{"formula": "PbAlFe14", "sg": "Cmmm", "case": "with the lattice vectors of Fe14AlGe", "xc": "WC", "calculated band gap Eg [eV]": 0.00}